Calculated properties

With DD-PBE0 on HSE06 geometries, we obtain for the Ga–vacancy pair (V_{Si}–Ga_{Si}) in diamond cubic silicon (charge 0, spin 1/2, about Cs symmetry, nucleus: Si with 4 Si at 2.35 to 2.37 Å, 5.95 Å from the atom with the most spin, mean of 2 alike) a Voronoi atomic spin population ρ of 0.024 electrons.
Calculations on the reaction N-H* + N-SiH(NMe2)2* → (N)2SiH(NMe2)* + HNMe2 (later ligand exchange; following N-H* + SiH(NMe2)3 → N-SiH(NMe2)2* + HNMe2; the grafted Si is bonded to one NH of the surface) on β-Si3N4 (0001) surface with NH2 and NH densities of 6.0 and 6.0 nm⁻², respectively (1.50 nm² simulation cell) with RPBE//r²SCAN+rVV10 (remark: not checked against measurements) yield a reaction energy to separated products at the most favorable site found of 0.57 eV.